{"formula": "reaction SiH4* + F* → SiH3* + HF* on Mo(110) precovered with 7.1 F per nm²", "case": "1.12 nm² cell", "xc": "harmonic transition-state theory on r²SCAN+rVV10//rev-vdW-DF2", "remark": "the same calculation in rev-vdW-DF2 missed its lab check on clean surfaces' barriers; the layer rearranges into a higher form than its reference, and a lower one may exist; an adsorbed state may be short-lived; only an estimate, as no saddle converged", "log10 of the backward rate constant in s⁻¹ (300 °C, per site at unit coverages)": 10.1}
{"formula": "bond scission in adsorbed SiBr3Cl yielding SiBr3* + Cl* on the Si/Ti-terminated (131) plane of the C54 polymorph of TiSi2 (Miller indices for a < b < c)", "xc": "harmonic transition-state theory on RPBE//rev-vdW-DF2", "remark": "it probably has a faster way to split; only an estimate, as no saddle converged; a reactant or product has no intact minimum", "log10 of the backward rate constant in s⁻¹ (300 °C, per site at unit coverages)": -7.4}
{"formula": "hydrogen abstraction from CH3CH2OH* by hfac* yielding CH3CH2O* and Hhfac* on the (0001) face of ruthenium", "case": "Hhfac: hexafluoroacetylacetone (enol), hfac: hexafluoroacetylacetonate", "xc": "harmonic transition-state theory on RPBE//rev-vdW-DF2", "remark": "no saddle was found on the path", "log10 of the backward rate constant in s⁻¹ (300 °C, per site at unit coverages)": 9.6}
{"formula": "elementary step SiBr3I* → SiBr2I* + Br* on Si-terminated MoSi2(10-11) (hexagonal phase)", "xc": "harmonic transition-state theory on RPBE//rev-vdW-DF2", "remark": "the surface itself rearranges", "log10 of the backward rate constant in s⁻¹ (300 °C, per site at unit coverages)": 0.6, "log10 of the reaction probability per collision from the gas (300 °C)": -14.5}
{"formula": "reaction Mo((CH3)3CN)2(N(CH3)2)2(NH)* → Mo((CH3)3CN)2(N(CH3)2)(NH)* + N(CH3)2* on Mo/N-terminated β-Mo2N(001)", "xc": "harmonic transition-state theory on r²SCAN+rVV10//rev-vdW-DF2", "remark": "the same calculation in rev-vdW-DF2 missed its lab check on barriers; the program warned about an electronic state", "log10 of the backward rate constant in s⁻¹ (300 °C, per site at unit coverages)": -5.6}